{"compound": "AlPtMo₆", "space_group": "P4̄m2", "method": "PET-OMat-S (machine-learned potential)", "volume [Å³ per atom]": 15.5}
{"compound": "CuAu₃", "space_group": "Pm3̄m", "method": "r²SCAN", "bulk modulus [GPa]": 156}
{"compound": "Mn2PtPd", "space_group": "Pmmm", "method": "PET-OMat-S (machine-learned potential)", "remark": "doubtful: it relaxed to a cell whose proportions differ from the given one's by over 8%", "formation energy [eV per atom]": -0.30}
{"compound": "Sn₂MgGeO₄", "space_group": "Cm", "method": "rev-vdW-DF2", "lattice constant a [Å]": 4.823, "lattice constant b [Å]": 4.492, "lattice constant c [Å]": 11.45, "density [g/cm³]": 5.415, "mean distance to the nearest neighbour [Å]": 2.026, "β of the conventional cell [°]": 99.94}
{"compound": "Sn₂AuPd₃", "space_group": "P3̄m1", "system": "uniaxially strained by +1% along [11̄00]", "method": "PW91", "density of states within about 0.2 eV of the Fermi level [states/eV per atom]": 0.325, "energy relative to the unstrained cell [meV/atom]": 0.308, "uniaxial stress, positive in tension [GPa]": 0.621}
{"compound": "Cd2SSe", "space_group": "P63mc", "system": "on the lattice of Hg2SSe", "method": "GGA-PBE", "mean distance to the nearest neighbour [Å]": 2.630, "mean distance from the Cd site to its 4 nearest neighbours [Å]": 2.659}
{"compound": "AlIn₂As₃", "space_group": "I4̄m2", "system": "-3.6% biaxial strain parallel to (110), zero out-of-plane strain", "method": "PET-OMat-S (machine-learned potential)", "energy relative to the unstrained cell [meV/atom]": 29.05, "mean in-plane stress, positive in tension [GPa]": -5.094}
{"compound": "Zr₃CN₂", "space_group": "C2/m", "method": "LDA", "density of states within about 0.4 eV of the Fermi level [states/eV per atom]": 0.283}